DFT results

* TiSn4S2Se8 in P3m1, No. 156, phosphorus on the sulfur site (site 2 of 2), 1 in 6: N12 (remark: doubtful: it includes the strain energy of another functional's geometry) substitution energy 1.8 eV
* Sr2HgPBi in P-1, No. 2, arsenic on the bismuth site, 1 in 6: r2SCAN substitution energy -0.2 eV
* MgTiTa in P4/nmm, No. 129, tungsten on the tantalum site, 1 in 8: r2SCAN substitution energy -0.2 eV
* M-yttrium orthotantalate, scandium on the tantalum site, 1 in 4: r2SCAN substitution energy 4.0 eV
* Cd3PCl3 in Pm, No. 6, zinc on the cadmium site (site 2 of 3), 1 in 12: MS0 (remark: doubtful: it includes the strain energy of another functional's geometry) substitution energy -0.1 eV
* K3AuSn4 in Pmmn, No. 59, bismuth on the tin site (site 2 of 2), 1 in 16: r2SCAN substitution energy 0.2 eV
* LaCuHf2N4 in Cmcm, Ba substituting for La, 1 in 6: MS-B86bl (remark: doubtful: it includes the strain energy of another functional's geometry) substitution energy 2.8 eV
* titanium monosulphide (TiS) in P-6m2, No. 187, gold on the titanium site, 1 in 18: r2SCAN substitution energy 4.7 eV
* rhombohedral graphite (C) in R-3m, Cl substituting for C, 1 in 64: HSE06 (remark: doubtful: it includes the strain energy of another functional's geometry) substitution energy 8.9 eV
* BaLa2S4 in I-42d, Sb substituting for S, 1 in 16: r2SCAN+rVV10 substitution energy 3.8 eV
* NbV4B6 in Cmmm, Ta substituting for V (site 2 of 2), 1 in 16: PBEsol substitution energy 0.3 eV
* Ta2WMoN4 in P2/m, No. 10, hafnium on the tantalum site (site 2 of 2), 1 in 8: r2SCAN (remark: doubtful) substitution energy -0.9 eV
* MoCuAl4 in P4/mmm, No. 123, iron on the copper site, 1 in 4: r2SCAN+rVV10 substitution energy 1.0 eV
* GeBi2Sb2Te7 in P-3m1, Br substituting for Te (next to 3 Sb), 1 in 21: optB88-vdW (remark: doubtful: it includes the strain energy of another functional's geometry) substitution energy -0.4 eV
* Ga2S2Te in I41md, No. 109, selenium on the gallium site, 1 in 12: vdW-DF2 (remark: doubtful: it includes the strain energy of another functional's geometry) substitution energy 3.2 eV
* PtCu5 in Cm, No. 8, gold on the copper site (site 5 of 5), 1 in 30: r2SCAN substitution energy 0.2 eV
* iron digermanide (FeGe2) in I4/mcm, No. 140, nickel on the iron site, 1 in 8: LDA (remark: doubtful: it includes the strain energy of another functional's geometry) substitution energy -0.1 eV
* Ta4C2SbAs in P-6m2, No. 187, germanium on the arsenic site, 1 in 4: r2SCAN+D3(BJ)-ATM+SOC substitution energy 0.6 eV
* AlBNP in Pmc21, Ge substituting for B, 1 in 8: MACE-MPA-0 (machine-learned potential) substitution energy 1.1 eV
* Cu3PSe4 in I-42m, Sb substituting for P, 1 in 5: MACE-MPA-0 (machine-learned potential) substitution energy -0.1 eV
* In2Ga2S3Te in P3m1, No. 156, bromine on the sulfur site (site 1 of 3), 1 in 12: MACE-MPA-0+D3(BJ) (machine-learned potential) substitution energy -0.1 eV
* ordered InTe0.25S0.75 in Pm, No. 6, selenium on the tellurium site, 1 in 4: PBEsol substitution energy -0.6 eV
* auricupride (AuCu3), beryllium on the copper site, 1 in 24: r2SCAN+SOC substitution energy 0.1 eV
* LN-type zinc tin trioxide, boron on the zinc site, 1 in 8: LDA (remark: doubtful: it includes the strain energy of another functional's geometry) substitution energy 0.0 eV